Calculated properties

Task: estimate the DFT (r2SCAN) result for MgAl2SiC3 (Pnma).
Answer: net magnetization 0.00 μ_B/atom

Q: What does r2SCAN+rVV10 give for ZrNiSe₅ (P2₁/m) (remark: the magnetic order is undecided)?
A: The net magnetization is 0.03 μ_B/atom.

Q: What does DFT (r2SCAN) give for Ca3YTiNb3O12 (Pc)?
A: The net magnetization is 0.00 μ_B/atom.

Q: What does r2SCAN+rVV10 give for Ga₂Pt₂Te₅ (Pm)?
A: The net magnetization is 0.00 μ_B/atom.

Q: What does DFT (r2SCAN) give for Mn2RuAl2Ge (P4/mmm)?
A: The net magnetization is 0.00 μ_B/atom.

Task: estimate the r2SCANh result for Y₃LaH₆ (R3̄m).
Answer: net magnetization 0.00 μ_B/atom

Task: estimate the DFT (r2SCAN) result for TaGa₂O₃ (P1).
Answer: net magnetization 0.00 μ_B/atom

Q: What does DFT (r2SCAN) give for MoCuTlSe₂S₂ (C2)?
A: The net magnetization is 0.00 μ_B/atom.

Task: estimate the r2SCAN+U result for VO (Cmcm).
Answer: net magnetization 0.00 μ_B/atom

Q: What does DFT (r2SCAN) give for CsCl-type BeTi?
A: The net magnetization is 0.00 μ_B/atom.

Task: estimate the DFT (r2SCAN) result for Rh₅Co₃ (P6₃/mmc).
Answer: net magnetization 0.00 μ_B/atom

Q: What does DFT (r2SCAN) give for Pd₂CaBaO₅ (P2₁/m)?
A: The net magnetization is 0.00 μ_B/atom.

Task: estimate the r2SCAN+U result for NiTa2O6 (R3).
Answer: net magnetization 0.00 μ_B/atom

Task: estimate the r2SCAN+U result for MnVO2 (R-3m).
Answer: net magnetization 0.00 μ_B/atom

Q: What does r2SCAN+rVV10 give for Ga₆CdGeAs₈ (Imm2)?
A: The net magnetization is 0.00 μ_B/atom.

Task: estimate the r2SCAN+rVV10 result for WScP₂ (P6₃/mmc).
Answer: net magnetization 0.00 μ_B/atom

Q: What does DFT (r2SCAN) give for Ca₂SiO₄ (C2/c)?
A: The net magnetization is 0.00 μ_B/atom.

Task: estimate the DFT (r2SCAN) result for SrTiO₅Te (P2₁).
Answer: net magnetization 0.00 μ_B/atom

Q: What does DFT (r2SCAN) give for MnTa₇Ti₄ (P4/mmm) (remark: the magnetic order is undecided)?
A: The net magnetization is 0.13 μ_B/atom.

Task: estimate the DFT (r2SCAN) result for rocksalt HfC (Fm3̄m).
Answer: net magnetization 0.00 μ_B/atom

Task: estimate the DFT (r2SCAN) result for CrGe₃ (P4₂/mnm).
Answer: net magnetization 0.00 μ_B/atom

Q: What does DFT (r2SCAN) give for Co₂Mn₃Ge₅ (P3̄m1)?
A: The net magnetization is 1.17 μ_B/atom.

Q: What does DFT (r2SCAN) give for Sr2AlIrS5 (P3m1)?
A: The net magnetization is 0.00 μ_B/atom.

Task: estimate the DFT (r2SCAN) result for Nb₈Mn₂O₇ (I4/mmm).
Answer: net magnetization 0.00 μ_B/atom